Computed values

PBEsol predicts that polar orthorhombic (Pca21) HfO2 with uncompensated vacancies on 3.12% of the O sites (stress-free, Hf32O62 cell, uniform polarization reversal with the polar and spacer layers swapping roles) (remark: not checked against measurements; another path to the same state is lower) has a ferroelectric switching barrier of 111.4 meV per formula unit.
HSE06 on r2SCAN+rVV10 geometries gives Ga-doped polar orthorhombic Hf$_{0.5}$Zr$_{0.5}$O$_2$ (Pca2₁) with Ga on 6.25% of cation sites and charge-compensating vacancies on 1.56% of O sites ((001) film at -1% biaxial strain, one quasi-random Hf15Zr15Ga2O63 cell, lowest unconstrained path found for polarization reversal in 32 formula units) (remark: not checked against measurements) a ferroelectric switching barrier of 28.2 meV per formula unit.